DFT results

Within r²SCAN+rVV10, HoLaPdTe₃ (P2₁/m) is found to have a Pd quadrupolar coupling magnitude of 18.5 MHz and a highest pure quadrupole resonance frequency of palladium of 5.16 MHz.
Within r2SCAN, Al₂IrMn₂PtTi₂ (P-4m2) is found to have an Al quadrupolar coupling magnitude of 0.555 MHz and a highest pure quadrupole resonance frequency of aluminum of 0.152 MHz.
Within r2SCAN, MoSiTi (Pnma) is found to have a Mo quadrupolar coupling magnitude of 3.21 MHz, a highest pure quadrupole resonance frequency of molybdenum of 0.936 MHz, an EFG V_zz (Si) of -2.68 ×10²¹ V/m² and a Si-site field-gradient asymmetry parameter of 0.13.
Within r2SCAN, Al₂InZr₂ (P4/mbm) is found to have an In quadrupolar coupling magnitude of 5.13 MHz, a highest pure quadrupole resonance frequency of indium of 0.854 MHz, an EFG V_zz (Al) of 1.69 ×10²¹ V/m², an Al-site field-gradient asymmetry parameter of 0.96, an Al quadrupolar coupling magnitude of 5.98 MHz and a highest pure quadrupole resonance frequency of aluminum of 1.59 MHz.
CuInS₄Si (I-4) was studied in r2SCAN, where its S quadrupolar coupling magnitude equals 19.0 MHz and its highest pure quadrupole resonance frequency of sulfur equals 10.1 MHz.
CuORb (I4/mmm) was studied in r2SCAN, where its Cu quadrupolar coupling magnitude equals 49.1 MHz, its highest pure quadrupole resonance frequency of copper equals 24.6 MHz, its EFG V_zz (O) equals -5.82 ×10²¹ V/m², its O-site field-gradient asymmetry parameter equals 0.14, its O quadrupolar coupling magnitude equals 3.61 MHz and its highest pure quadrupole resonance frequency of oxygen equals 1.08 MHz.
Within r2SCAN, Au₂Ba₂Sr (P4/mbm) is found to have a Sr quadrupolar coupling magnitude of 15.6 MHz and a highest pure quadrupole resonance frequency of strontium of 2.61 MHz.
Pd₆Sn₂Sr₃ (Im-3m) was studied in r2SCAN, where its Pd quadrupolar coupling magnitude equals 121 MHz, its highest pure quadrupole resonance frequency of palladium equals 32.7 MHz, its EFG V_zz (Sn) equals 8.68 ×10²¹ V/m² and its Sn-site field-gradient asymmetry parameter equals 0.00.
Br₆Hg₂NaRb (R-3) was studied in r²SCAN+rVV10, where its Na quadrupolar coupling magnitude equals 0.090 MHz, its highest pure quadrupole resonance frequency of sodium equals 0.045 MHz, its EFG V_zz (Br) equals -16.6 ×10²¹ V/m², its Br-site field-gradient asymmetry parameter equals 0.34, its Br quadrupolar coupling magnitude equals 124 MHz and its highest pure quadrupole resonance frequency of bromine equals 63.2 MHz.
Ba₂Ni₂Zn₇ (P-1) was studied in r2SCAN, where its Ni quadrupolar coupling magnitude equals 8.24 MHz and its highest pure quadrupole resonance frequency of nickel equals 4.22 MHz.
Bi₂GeLa₄ (I-42d) was studied in r²SCAN+rVV10, where its Ge quadrupolar coupling magnitude equals 30.3 MHz, its highest pure quadrupole resonance frequency of germanium equals 5.05 MHz, its EFG V_zz (Bi) equals -15.8 ×10²¹ V/m², its Bi-site field-gradient asymmetry parameter equals 0.85, its Bi quadrupolar coupling magnitude equals 161 MHz and its highest pure quadrupole resonance frequency of bismuth equals 25.1 MHz.
Ba2LaGeSe5 (Cmc21) was studied in r²SCAN+rVV10, where its Ge quadrupolar coupling magnitude equals 40.2 MHz and its highest pure quadrupole resonance frequency of germanium equals 6.60 MHz.
GaMgSn (P-1) was studied in r2SCAN, where its Ga quadrupolar coupling magnitude equals 12.0 MHz, its highest pure quadrupole resonance frequency of gallium equals 6.45 MHz, its EFG V_zz (Sn) equals 7.49 ×10²¹ V/m² and its Sn-site field-gradient asymmetry parameter equals 0.78.
Pd7SbAs2 (I4/mmm) was studied in r2SCAN, where its As quadrupolar coupling magnitude equals 12.4 MHz and its highest pure quadrupole resonance frequency of arsenic equals 6.22 MHz.
LaNiO₆Pu (P-31c) was studied in r²SCAN+U, where its Ni quadrupolar coupling magnitude equals 2.45 MHz, its highest pure quadrupole resonance frequency of nickel equals 1.23 MHz, its EFG V_zz (O) equals 4.34 ×10²¹ V/m², its O-site field-gradient asymmetry parameter equals 0.81, its O quadrupolar coupling magnitude equals 2.69 MHz and its highest pure quadrupole resonance frequency of oxygen equals 0.734 MHz.
Within r²SCAN+rVV10, C₁₂H₁₀N₂O₄SZn (C2/c) is found to have a Zn quadrupolar coupling magnitude of 9.69 MHz, a highest pure quadrupole resonance frequency of zinc of 2.82 MHz, an EFG V_zz (S) of -3.12 ×10²¹ V/m², a S-site field-gradient asymmetry parameter of 0.77, a S quadrupolar coupling magnitude of 5.23 MHz and a highest pure quadrupole resonance frequency of sulfur of 2.86 MHz.